DFT results

G0W0 with the Bethe-Salpeter equation (from r2SCAN) run on GaNbO4 [C2/m] finished: energy of the lowest direct exciton by G0W0 and the Bethe-Salpeter equation = 4.81 eV, computed binding energy of the exciton that the optical gap counts = 1.13 eV
G0W0 with the Bethe-Salpeter equation (from r2SCAN) run on CsZnScS3 [Cmcm] finished: energy of the lowest direct exciton by G0W0 and the Bethe-Salpeter equation = 3.50 eV, computed binding energy of the exciton that the optical gap counts = 0.47 eV
G0W0 with the Bethe-Salpeter equation (from r2SCAN) run on cubic LaAlO3 finished: energy of the lowest direct exciton by G0W0 and the Bethe-Salpeter equation = 5.29 eV, computed binding energy of the exciton that the optical gap counts = 0.30 eV
G0W0 with the Bethe-Salpeter equation (from r2SCAN) run on 2H-SnS2 [P-3m1] finished: energy of the lowest direct exciton by G0W0 and the Bethe-Salpeter equation = 2.70 eV
G0W0 with the Bethe-Salpeter equation (from r2SCAN) run on Pd3P2S8 [P-3m1] finished: energy of the lowest direct exciton by G0W0 and the Bethe-Salpeter equation = 2.33 eV, computed binding energy of the exciton that the optical gap counts = 0.41 eV
G0W0 with the Wannier-Mott model (from r2SCAN) run on ZnMo2Re2S8 [Imm2] (remark: with the binding by the Wannier-Mott model) finished: energy of the lowest direct exciton by G0W0 and the Bethe-Salpeter equation = 1.82 eV
G0W0 with the Bethe-Salpeter equation (from r2SCAN) run on Y3AlO6 [Cmc21] finished: energy of the lowest direct exciton by G0W0 and the Bethe-Salpeter equation = 6.21 eV, computed binding energy of the exciton that the optical gap counts = 0.67 eV
G0W0 with the Bethe-Salpeter equation (from r2SCAN) run on Sr4CdO5 [I4/m] finished: energy of the lowest direct exciton by G0W0 and the Bethe-Salpeter equation = 3.98 eV, computed binding energy of the exciton that the optical gap counts = 0.36 eV
G0W0 with the Bethe-Salpeter equation (from r2SCAN) run on RbVO3 [Pbcm] finished: energy of the lowest direct exciton by G0W0 and the Bethe-Salpeter equation = 3.48 eV
G0W0 with the Bethe-Salpeter equation (from r2SCAN) run on Ca3SbBO3 [P63/mmc] finished: energy of the lowest direct exciton by G0W0 and the Bethe-Salpeter equation = 3.42 eV, computed binding energy of the exciton that the optical gap counts = 0.45 eV
G0W0 with the Bethe-Salpeter equation (from r2SCAN) run on BaMg2O3 [Immm] finished: energy of the lowest direct exciton by G0W0 and the Bethe-Salpeter equation = 5.28 eV
G0W0 with the Bethe-Salpeter equation (from r2SCAN) run on Mo2SeS3 [P3m1] finished: energy of the lowest direct exciton by G0W0 and the Bethe-Salpeter equation = 1.47 eV, computed binding energy of the exciton that the optical gap counts = 0.08 eV
G0W0 with the Bethe-Salpeter equation (from r2SCAN) run on Er(OH)Se [P21/m] (remark: 4f levels left out) finished: energy of the lowest direct exciton by G0W0 and the Bethe-Salpeter equation = 4.21 eV, computed binding energy of the exciton that the optical gap counts = 0.37 eV
G0W0 with the Bethe-Salpeter equation (from r2SCAN) run on Mg2TeO5 [C2/c] finished: energy of the lowest direct exciton by G0W0 and the Bethe-Salpeter equation = 4.94 eV, computed binding energy of the exciton that the optical gap counts = 0.80 eV
G0W0 with the Bethe-Salpeter equation (from r2SCAN) run on Ba2Sc2O5 [Pbam] finished: energy of the lowest direct exciton by G0W0 and the Bethe-Salpeter equation = 4.04 eV, computed binding energy of the exciton that the optical gap counts = 0.68 eV
G0W0 with the Bethe-Salpeter equation (from r2SCAN) run on Zn(SH)Br [P63mc] finished: energy of the lowest direct exciton by G0W0 and the Bethe-Salpeter equation = 4.62 eV, computed binding energy of the exciton that the optical gap counts = 0.38 eV
G0W0 with the Bethe-Salpeter equation (from r2SCAN) run on InB3O6 [C2] finished: energy of the lowest direct exciton by G0W0 and the Bethe-Salpeter equation = 6.20 eV, computed binding energy of the exciton that the optical gap counts = 0.90 eV
G0W0 with the Bethe-Salpeter equation (from r2SCAN) run on rhombohedral LaGaO3 [R-3c] finished: energy of the lowest direct exciton by G0W0 and the Bethe-Salpeter equation = 5.81 eV, computed binding energy of the exciton that the optical gap counts = 0.25 eV
G0W0 with the Bethe-Salpeter equation (from r2SCAN) run on sanbornite (BaSi2O5) finished: energy of the lowest direct exciton by G0W0 and the Bethe-Salpeter equation = 7.28 eV, computed binding energy of the exciton that the optical gap counts = 0.89 eV
G0W0 with the Bethe-Salpeter equation (from r2SCAN) run on ordered Mg0.8Zn0.2O [I4/m] finished: energy of the lowest direct exciton by G0W0 and the Bethe-Salpeter equation = 6.55 eV, computed binding energy of the exciton that the optical gap counts = 0.41 eV
G0W0 with the Bethe-Salpeter equation (from r2SCAN) run on MgZr2O5 [Cmcm] finished: energy of the lowest direct exciton by G0W0 and the Bethe-Salpeter equation = 6.01 eV, computed binding energy of the exciton that the optical gap counts = 0.99 eV
G0W0 with the Wannier-Mott model (from r2SCAN) run on C40 CrSi2 [P6222] (remark: with the binding by the Wannier-Mott model) finished: energy of the lowest direct exciton by G0W0 and the Bethe-Salpeter equation = 0.73 eV
G0W0 with the Bethe-Salpeter equation (from r2SCAN) run on Sn2SiSe6 [Ibam] finished: energy of the lowest direct exciton by G0W0 and the Bethe-Salpeter equation = 2.26 eV, computed binding energy of the exciton that the optical gap counts = 0.25 eV
G0W0 with the Bethe-Salpeter equation (from r2SCAN) run on Sr3Al2O6 [I4/mmm] finished: energy of the lowest direct exciton by G0W0 and the Bethe-Salpeter equation = 3.92 eV, computed binding energy of the exciton that the optical gap counts = 0.81 eV
G0W0 with the Bethe-Salpeter equation (from r2SCAN) run on HfSi2O6 [Ibam] finished: energy of the lowest direct exciton by G0W0 and the Bethe-Salpeter equation = 7.35 eV, computed binding energy of the exciton that the optical gap counts = 1.14 eV
G0W0 with the Bethe-Salpeter equation (from r2SCAN) run on Cs2SCl6 [Fm-3m] finished: energy of the lowest direct exciton by G0W0 and the Bethe-Salpeter equation = 3.46 eV, computed binding energy of the exciton that the optical gap counts = 0.73 eV
G0W0 with the Bethe-Salpeter equation (from r2SCAN) run on ScAsO3 [R3m] finished: energy of the lowest direct exciton by G0W0 and the Bethe-Salpeter equation = 5.97 eV, computed binding energy of the exciton that the optical gap counts = 0.76 eV
G0W0 with the Bethe-Salpeter equation (from r2SCAN) run on InPS4 [I-4] finished: energy of the lowest direct exciton by G0W0 and the Bethe-Salpeter equation = 3.80 eV, computed binding energy of the exciton that the optical gap counts = 0.28 eV
G0W0 with the Bethe-Salpeter equation (from r2SCAN) run on CaSbO3 [R3] finished: energy of the lowest direct exciton by G0W0 and the Bethe-Salpeter equation = 3.54 eV, computed binding energy of the exciton that the optical gap counts = 0.43 eV
G0W0 with the Bethe-Salpeter equation (from r2SCAN) run on M-type LuTaO4 [C2/c] finished: energy of the lowest direct exciton by G0W0 and the Bethe-Salpeter equation = 5.56 eV, computed binding energy of the exciton that the optical gap counts = 0.93 eV
G0W0 with the Bethe-Salpeter equation (from r2SCAN) run on Bi6MoO12 [R-3] finished: energy of the lowest direct exciton by G0W0 and the Bethe-Salpeter equation = 2.76 eV, computed binding energy of the exciton that the optical gap counts = 0.30 eV
G0W0 with the Wannier-Mott model (from r2SCAN) run on LiSmS2 [I41/amd] (remark: with the binding by the Wannier-Mott model) finished: energy of the lowest direct exciton by G0W0 and the Bethe-Salpeter equation = 3.45 eV